Formula; Symmetry; Functional; Result
tetragonal MgNb2Ru3; P4/mmm; r²SCAN; "ε″ (interband, 0.5 eV) 43; ε″ (interband, 0.75 eV) 33; ε″ (interband, 1 eV) 31; ε″ (interband, 1.25 eV) 31; ε″ (interband, 1.5 eV) 36; ε″ (interband, 2 eV) 32"
tetragonal BaCaIr2N2; P-4m2; r²SCAN; "ε″ (interband, 3 eV) 8.5; ε″ (interband, 5 eV) 3.3"
cubic ZrRu2; Fd-3m; r²SCAN; "ε″ (interband, 0.5 eV) 121; ε″ (interband, 0.75 eV) 94; ε″ (interband, 1 eV) 81; ε″ (interband, 1.25 eV) 74; ε″ (interband, 1.5 eV) 58; ε″ (interband, 2 eV) 50"
hexagonal La3PtAl3Ge2; P-62m; r²SCAN; "ε″ (interband, 3 eV) 20; ε″ (interband, 5 eV) 8.4"
orthorhombic LaAgZn3; Cmcm; r²SCAN; "ε″ (interband, 0.5 eV) 88; ε″ (interband, 0.75 eV) 57; ε″ (interband, 1 eV) 43; ε″ (interband, 1.25 eV) 32; ε″ (interband, 1.5 eV) 19; ε″ (interband, 2 eV) 15"